Simulation summary

Crystal & Symmetry & Case & Functional & Remark & Result \\
\hline
Ru2Al3 & I4/mmm & interstitial He, another low site, He next to 1 Al and 1 Ru, 1.14 Å from the nearest ideal Al site & r2SCAN & not checked against measurements & energy relative to the most stable r2SCAN site (He with 2 Ru neighbors) excluding zero-point energy 0.18 eV \\
TaSi$_{2}$ & #180 & O in an interstitial position, another low-energy site, O with 2 Si and 2 Ta neighbors, 1.40 Å from the nearest ideal Si lattice position & r2SCAN+rVV10 on rescaled r2SCAN geometries & not checked against measurements & energy relative to the most stable r2SCAN site (O with 2 Si neighbors) excluding zero-point energy 0.15 eV \\
Pt & Fm-3m & interstitial I, another low site, I next to 6 Pt, 1.97 Å from the nearest ideal Pt site & r2SCAN & not checked against measurements; run without spin, though r2SCAN would give the crystal moments; the small cell strains the interstitial, raising its energy & E − E$_{min}$, E$_{min}$ being r2SCAN's most stable I site (9 Pt neighbours, host Pt off its ideal sites), without zero-point correction 0.00 eV \\
MoN & #62 & Cl in an interstitial position, alternative low-energy site, Cl kicks out a host N atom and occupies its site, coordinated by 6 Mo and 8 N, 0.10 Å from the nearest ideal N position, with host N displaced off-lattice & r2SCAN & not checked against measurements; the small cell strains the interstitial, raising its energy & energy above the r2SCAN ground-state configuration (Cl coordinated by 6 Mo and 7 N, host N displaced from its lattice position, ZPE not included) 0.16 eV \\